First-principles data

| compound | symmetry | method | remark | highest zone-center phonon frequency [cm⁻¹] |
|---|---|---|---|---|
| PbAl2C2 | P-3m1 | SevenNet-l3i5 (machine-learned potential) | without LO-TO splitting | 550 |